| compound | symmetry | theory | result |
|---|---|---|---|
| Rb3MnNp2Te6 | C2/m | r2SCAN+rVV10 | mean Bader charge (Rb) 0.77 e; mean Bader charge (Mn) 1.06 e; mean Bader charge (Np) 1.69 e; mean Bader charge (Te) -1.13 e |
| CsAuCl2 | P63/mmc | r2SCAN+rVV10 | mean Bader charge (Cs) 0.89 e; mean Bader charge (Au) 0.26 e; mean Bader charge (Cl) -0.57 e |
| HfZr2Pd2 | P4/mbm | r²SCAN | mean Bader charge (Hf) 0.71 e; mean Bader charge (Zr) 1.43 e; mean Bader charge (Pd) -1.79 e |
| LaRuSn3 | Pm-3n | r²SCAN | mean Bader charge (La) 1.44 e; mean Bader charge (Ru) -0.92 e; mean Bader charge (Sn) -0.17 e |
| Ba3Y3ScTe8 | R-3m | r2SCAN+rVV10 | mean Bader charge (Ba) 1.31 e; mean Bader charge (Y) 1.80 e; mean Bader charge (Sc) 1.69 e; mean Bader charge (Te) -1.38 e |
| CaPt4P6 | C2/c | r²SCAN | mean Bader charge (Ca) 1.47 e; mean Bader charge (Pt) -0.40 e; mean Bader charge (P) 0.02 e |
| Pd9SnSb2 | P4/mmm | r²SCAN | mean Bader charge (Pd) -0.23 e; mean Bader charge (Sn) 0.85 e; mean Bader charge (Sb) 0.62 e |
| VS2 (vanadium(IV) sulfide) | Fmm2 | r2SCAN+rVV10 | mean Bader charge (V) 1.51 e; mean Bader charge (S) -0.76 e |
| Ba2La2NiTe2O12 | R-3 | r2SCAN+U | mean Bader charge (Ba) 1.63 e; mean Bader charge (La) 2.20 e; mean Bader charge (Ni) 1.38 e; mean Bader charge (Te) 3.39 e; mean Bader charge (O) -1.32 e |
| Fe3NiSb12 | R-3 | r²SCAN | mean Bader charge (Fe) 0.00 e; mean Bader charge (Ni) -0.27 e; mean Bader charge (Sb) 0.02 e |
| Ni2HfSb | P63/mmc | r²SCAN | mean Bader charge (Ni) -0.68 e; mean Bader charge (Hf) 1.67 e; mean Bader charge (Sb) -0.31 e |
| SrY2Pd3 | P4/mmm | r²SCAN | mean Bader charge (Sr) 1.28 e; mean Bader charge (Y) 1.66 e; mean Bader charge (Pd) -1.53 e |
| Y12Fe5C15 | P-62m | r²SCAN | mean Bader charge (Y) 1.77 e; mean Bader charge (Fe) 0.27 e; mean Bader charge (C) -1.50 e |
| YPdAl3 | P21/m | r²SCAN | mean Bader charge (Y) 1.53 e; mean Bader charge (Pd) -3.41 e; mean Bader charge (Al) 0.63 e |
| La4CuZn3 | P4/mmm | r²SCAN | mean Bader charge (La) 1.14 e; mean Bader charge (Cu) -1.24 e; mean Bader charge (Zn) -1.11 e |
| LaRhGa4 | Pmma | r²SCAN | mean Bader charge (La) 1.40 e; mean Bader charge (Rh) -1.11 e; mean Bader charge (Ga) -0.07 e |
| MgAu5Ga | P4/mmm | r²SCAN | mean Bader charge (Mg) 1.65 e; mean Bader charge (Au) -0.48 e; mean Bader charge (Ga) 0.77 e |
| AgCrZrS4 | P2/m | r²SCAN | mean Bader charge (Ag) 0.54 e; mean Bader charge (Cr) 1.40 e; mean Bader charge (Zr) 2.18 e; mean Bader charge (S) -1.03 e |
| ScNi2Al2 | P4/nmm | r²SCAN | mean Bader charge (Sc) 1.61 e; mean Bader charge (Ni) -2.26 e; mean Bader charge (Al) 1.46 e |
| SrMgAg2Ga | Imm2 | r²SCAN | mean Bader charge (Sr) 1.38 e; mean Bader charge (Mg) 1.43 e; mean Bader charge (Ag) -0.95 e; mean Bader charge (Ga) -0.91 e |
| Li2CuFeO4 | P2/m | r2SCAN+U | mean Bader charge (Li) 0.90 e; mean Bader charge (Cu) 1.37 e; mean Bader charge (Fe) 1.88 e; mean Bader charge (O) -1.26 e |
| ZrMnP | Pnma | r²SCAN | mean Bader charge (Zr) 1.48 e; mean Bader charge (Mn) 0.21 e; mean Bader charge (P) -1.69 e |
| ScMnAl5 | P4/mmm | r²SCAN | mean Bader charge (Sc) 1.33 e; mean Bader charge (Mn) -2.42 e; mean Bader charge (Al) 0.22 e |
| TaPd2Te3 | P21/m | r2SCAN+rVV10 | mean Bader charge (Pd) -0.37 e; mean Bader charge (Ta) 1.45 e; mean Bader charge (Te) -0.24 e |
| NiGeSbO6 | P-31c | r2SCAN+U | mean Bader charge (Ni) 1.46 e; mean Bader charge (Ge) 2.53 e; mean Bader charge (Sb) 3.05 e; mean Bader charge (O) -1.17 e |
| Au6Sn2Ge | C2/m | r²SCAN | mean Bader charge (Au) -0.35 e; mean Bader charge (Sn) 0.77 e; mean Bader charge (Ge) 0.55 e |
| C12H12O4 | P-1 | r2SCAN+rVV10 | mean Bader charge (C) 0.32 e; mean Bader charge (H) 0.07 e; mean Bader charge (O) -1.16 e |
| KMnCmWO6 | P21 | r2SCAN+U | mean Bader charge (K) 0.84 e; mean Bader charge (Mn) 1.58 e; mean Bader charge (Cm) 2.16 e; mean Bader charge (W) 3.15 e; mean Bader charge (O) -1.29 e |
| SbBO3 | Cc | r2SCAN+rVV10 | mean Bader charge (Sb) 2.07 e; mean Bader charge (B) 2.42 e; mean Bader charge (O) -1.50 e |
| MgMnGaO4 | P4122 | r2SCAN+U | mean Bader charge (Mg) 1.75 e; mean Bader charge (Mn) 1.83 e; mean Bader charge (Ga) 1.98 e; mean Bader charge (O) -1.39 e |
| V5Mo6Mn | Immm | r²SCAN | mean Bader charge (V) 0.66 e; mean Bader charge (Mo) -0.50 e; mean Bader charge (Mn) -0.26 e |
| La2MgPd3Zn4 | P-4m2 | r²SCAN | mean Bader charge (La) 1.52 e; mean Bader charge (Mg) 1.47 e; mean Bader charge (Pd) -1.15 e; mean Bader charge (Zn) -0.26 e |